DFT results

Crystal & Case & Method & VBM depth below vacuum [eV] \\
\hline
diamond (C) & (110) slab, 6.3 Å film with H-terminated surfaces & BLYP & 3.40 \\